DFT results

Tb3Ru4Al12 in P63/mmc, 99Ru Mössbauer spectrum by r2SCAN meta-GGA => average Mössbauer isomer shift (IS) referenced to ruthenium metal -0.25 mm/s